Computed values

| Formula | Space group | Case | Functional | Remark | Result |
|---|---|---|---|---|---|
| Cs2MnCl5Br | I4mm, #107 | FM configuration | DFT (r2SCAN) | - | largest local magnetic moment (spin contribution) 3.032 Bohr magnetons |
| FeF4 | I-42m, #121 | - | r2SCAN+D3(BJ) | - | largest local magnetic moment (spin contribution) 3.089 Bohr magnetons |
| Fe7AlN2 | P4/mmm | on the lattice of Fe7InN2 | hybrid DFT (HSE06) | - | largest local magnetic moment (spin contribution) 3.043 Bohr magnetons |
| NiC2N2SeS | Cm, #8 | collinear up-up-down state | rev-vdW-DF2 | - | largest local magnetic moment (spin contribution) 1.206 Bohr magnetons |
| CrIBr2 | C2, #5 | magnetic moments reversed on every other (100) plane | r2SCAN+rVV10 | - | largest local magnetic moment (spin contribution) 2.971 Bohr magnetons; energy relative to the FM-initialized state 16.52 meV per Cr atom |
| H8Mn3P2O12 | P21/c, #14 | - | TPSSh | not the ground state | largest local magnetic moment (spin contribution) 4.611 Bohr magnetons |
| KLa2MnO5 | Immm, #71 | spin spiral, turn angle 120° | hybrid DFT (HSE06) | - | largest local magnetic moment (spin contribution) 3.302 Bohr magnetons; energy relative to the ferromagnetically initialized state -31.41 meV per Mn atom |
| MgMoF6 | P63/mmc, #194 | - | hybrid DFT (HSE06) | - | largest local magnetic moment (spin contribution) 1.723 Bohr magnetons |